r²SCAN predicts that tetragonal SrPd2SnAs (P4/nmm) has an interband ε2 at 3 eV of 6.7 and an interband ε2 at 5 eV of 7.5.
r²SCAN gives tetragonal Fe5Ir4 (I4/mmm) (remark: metallic, and in good metals electrons carry most of the heat) a ratio of bulk to shear moduli (K/G) of 2.40, a speed of longitudinal sound waves of 4.94 km s⁻¹, a S-wave velocity VS of 2.55 km s⁻¹, a mean sound velocity vm of 2.86 km s⁻¹, a θD of 360 K and a minimum lattice thermal conductivity κ_min of 1.0 W/m-K.
r²SCAN predicts that ZnPtIrO6 (P-31c) has a hole effective mass in the ab plane of 4.7 m0 and a hole effective mass along the c axis of 3.8 m0.
r²SCAN predicts that tetragonal BaMg2ZnIn (I4mm) has a principal EFG component Vzz at the Ba site of 7.07 ×10²¹ V/m², a quadrupole asymmetry parameter for barium of 0.00, a Ba quadrupolar coupling constant CQ (absolute value) of 40.4 MHz, a highest Ba NQR frequency of 20.2 MHz, a principal EFG component Vzz at the Mg site of -0.31 ×10²¹ V/m² and a quadrupole asymmetry parameter for magnesium of 0.10.
r²SCAN+U shifted to the HSE06 gap gives triclinic MgMn3TiO8 (P1) a n(0) of 2.16, an optical dielectric constant of 4.66, a refractive index at 589 nm of 2.26, a long-wavelength refractive-index anisotropy of 0.191, a double refraction for 589 nm light of 0.217 and a threshold energy for direct absorption of 1 per micrometer of 2.67 eV.
r²SCAN predicts that hexagonal Ba3Pt2ZrO9 (P6_3/mmc) has a principal EFG component Vzz at the Zr site of 1.30 ×10²¹ V/m², a quadrupole asymmetry parameter for zirconium of 0.00, a Zr quadrupolar coupling constant CQ (absolute value) of 5.51 MHz and a highest Zr NQR frequency of 1.65 MHz.
r²SCAN gives Pt2ZnIn (P4/mmm) a number of 5p electrons per indium atom in filled states of 2.3 and an In 5p-band center vs. EF (occupied states) of -4.94 eV.
r²SCAN predicts that tetragonal TiNbMnCo (P4mm) has a Ti 3d contribution to N(EF) in states per eV per Ti atom of 0.63, a Nb 4d contribution to N(EF) in states per eV per Nb atom of 0.79, a Mn 3d contribution to N(EF) in states per eV per Mn atom of 0.48 and a Co 3d contribution to N(EF) in states per eV per Co atom of 0.35.
r²SCAN+rVV10 gives trigonal Cs4Au6Se5 (P31m) a calculated minimum direct band gap of 2.43 eV and a calculated SOC-corrected band gap of 2.29 eV.
r²SCAN+rVV10 gives orthorhombic RbLiNpSe3 (Cmcm) a me* along c of 1.9 m0 and an electron mass parallel to the a-axis of 4.4 m0.
r²SCAN gives orthorhombic LiZn2F5 (Cmcm) a mean net atomic charge of Li from Bader analysis of 0.92 e, a mean net atomic charge of Zn from Bader analysis of 1.52 e and a mean net atomic charge of F from Bader analysis of -0.79 e.
r²SCAN predicts that cubic TiNiAuZn (F-43m) has a mean net atomic charge of Ti from Bader analysis of 1.50 e, a mean net atomic charge of Ni from Bader analysis of -0.51 e, a mean net atomic charge of Au from Bader analysis of -1.27 e and a mean net atomic charge of Zn from Bader analysis of 0.27 e.